Computed values

ZrNb3C4 (I4/mmm) / SevenNet-l3i5 (machine-learned potential) / bulk modulus B 271 GPa